Formula & Symmetry & Case & Functional & ΔE$_{sub}$ [eV] \\
\hline
α-Ti$_{2}$O$_{3}$ & - & Hf at the Ti position (Hf$_{\mathrm{Ti}}$), 1 in 16 & DFT (PBEsol) & 0.09 \\
HgCd$_{2}$MgS$_{4}$ & #6 & Sb at the Mg position (Sb$_{\mathrm{Mg}}$), 1 in 4 & r2SCAN meta-GGA & 4.64 \\